Simulation summary

compound  symmetry  method  result
hexagonal Tl₂VCS  #187  PET-OMat-S (machine-learned potential)  elastic stiffness c44 15.61 GPa; Voigt-Reuss-Hill Poisson ratio ν_VRH 0.321
rhombohedral AlGaMgO₄  #160  PBE0@PBE  calculated widest gap in the density of states around EF 5.356 eV; calculated energy separation between the highest filled and lowest empty states 5.356 eV